Computed values

Compound	Space group	Method	Remark	Result
Sr2Au3ZnGe4	P-4m2	r²SCAN	-	SC gap 0.22 meV; superconducting gap spread 31 %; λ_L 53 nm; superconducting coherence length 430 nm; γ (with electron-phonon mass enhancement) 13 mJ/(K² mol of formula units); DOS at E_F summed over both spin channels 0.33 per eV per atom
K4HgSb2	R-3m	r2SCAN+rVV10	without LO-TO splitting	maximum zone-center phonon frequency (no LO-TO splitting) 192 1/cm